Computed values

We ran PBEsol+D3(BJ) on a free-standing 2D crystal of BiSbSeTe2 (R3m) (1L) and found that its formation energy from the elements is -0.07 eV/atom.
When Li2ZrSiO5 (P4/nmm) is calculated with MACE-MPA-0 (machine-learned potential), the formation energy from the elements is -2.90 eV/atom.